- Ge(100)-(2×1), with one Cl on each dimer atom, one impact of a neutral 25 eV Ar atom, incident along the normal, on a line that passes 0.71 Å from Ge 2.6 Å below the top and 1.29 Å from Ge 4.0 Å below the top, slab at 0 K, at the moment of the greatest force on the projectile: DFT (r2SCAN) (remark: not checked against measurements; one trajectory, not a mean) P.E. w.r.t. the resting slab and a non-interacting projectile 17.67 eV
- rearranged form of bare β-Si3N4(0001), one impact of a neutral 25 eV Br atom, incident along the normal, on a line that passes 1.78 Å from N 0.8 Å below the top and 0.46 Å from Si 1.9 Å below the top, slab at 0 K, at the moment of the greatest force on the projectile: DFT (r2SCAN) (remark: not checked against measurements; one trajectory, not a mean) P.E. w.r.t. the resting slab and a non-interacting projectile 10.30 eV
- monolayer of WS2, one impact of a neutral 15 eV Ar atom, incident along the normal, aimed at a point 0.1 Å from the highest W atom, on a line that passes 1.77 Å from S at the top and 1.80 Å from S at the top, slab at 0 K, at the moment of the greatest force on the projectile: r²SCAN+rVV10 on r²SCAN geometries (remark: not checked against measurements; one trajectory, not a mean) P.E. w.r.t. the resting slab and a non-interacting projectile 9.17 eV
- Cl-Si(111) with one Si-Cl bond on each topmost Si atom, one impact of a neutral 25 eV Ar atom, incident along the normal, on a line that passes 1.72 Å from Cl 2.1 Å above the top and 1.72 Å from Si at the top, slab at 0 K, at the moment of the greatest force on the projectile: PBEsol on r²SCAN geometries (remark: not checked against measurements; one trajectory, not a mean) P.E. w.r.t. the resting slab and a non-interacting projectile 12.03 eV
- pristine W(100), one impact of a neutral 25 eV He atom, incident along the normal, on a line that passes 1.86 Å from W at the top and 1.91 Å from W at the top, slab at 0 K, at the moment of the greatest force on the projectile: RPBE on r²SCAN geometries (remark: not checked against measurements; one trajectory, not a mean) P.E. w.r.t. the resting slab and a non-interacting projectile 22.89 eV
- single-layer MoS₂, one impact of a neutral 25 eV C atom, incident along the normal, on a line that passes 1.44 Å from S at the top and 1.89 Å from S at the top, slab at 0 K, at the moment of the greatest force on the projectile: r²SCAN+rVV10 on r²SCAN geometries (remark: not checked against measurements; one trajectory, not a mean) P.E. w.r.t. the resting slab and a non-interacting projectile 1.73 eV
- pristine Ru(0001), one impact of a neutral 25 eV Kr atom, incident along the normal, on a line that passes 0.77 Å from Ru at the top and 1.30 Å from Ru 2.0 Å below the top, slab at 0 K, at the moment of the greatest force on the projectile: r²SCAN+rVV10 on r²SCAN geometries (remark: not checked against measurements; one trajectory, not a mean) P.E. w.r.t. the resting slab and a non-interacting projectile 12.62 eV
- amorphous SiO₂ bearing 2.1 trimethylsiloxy (OSiMe3) groups and 2.1 OH groups per nm², one impact of a neutral 25 eV Ar atom, incident along the normal, aimed at a point 0.1 Å from the highest Si atom, on a line that passes 1.55 Å from H 1.8 Å above the top and 1.67 Å from H 1.9 Å above the top, slab at 0 K, at the moment of the greatest force on the projectile: DFT (r2SCAN) (remark: not checked against measurements; one trajectory, not a mean; a learned potential made the glass) P.E. w.r.t. the resting slab and a non-interacting projectile 13.45 eV
- HfO₂(-111) (monoclinic, fluorinated, 18.3 F/nm²), one impact of a neutral 25 eV Br atom, incident along the normal, on a line that passes 1.14 Å from F 1.0 Å above the top and 1.30 Å from Hf 0.5 Å below the top, slab at 0 K, at the moment of the greatest force on the projectile: RPBE on r²SCAN geometries (remark: not checked against measurements; one trajectory, not a mean) P.E. w.r.t. the resting slab and a non-interacting projectile 12.42 eV
- pristine Mo(110), one impact of a neutral 50 eV Ar atom, incident at 75° from the normal, on a line that passes 1.83 Å from Mo at the top and 1.43 Å from Mo at the top, slab at 0 K, at the moment of the greatest force on the projectile: PBEsol on r²SCAN geometries (remark: not checked against measurements; one trajectory, not a mean) P.E. w.r.t. the resting slab and a non-interacting projectile 3.17 eV